gaseous MoOCl2 / ωB97M-V//PBE0-D3(BJ) / energy of the broken-symmetry singlet relative to the triplet: 25.7 kJ/mol
otherwise H-covered Si (001)-2×1 surface with +1.5% in-plane lattice strain, reaction Cl* + H* → HCl(g) (recombinative desorption) with one atom from each of two neighbouring top atoms that aren't dimerised (SiH-Cl and SiH-H), 2.44 nm² cell / RPBE//r²SCAN+rVV10 (remark: not checked against measurements) / energy change of reaction, final state = separated products: 0.47 eV / reaction energy to the adsorbed products, before desorption: 0.55 eV / desorption energy of the volatile product: -0.07 eV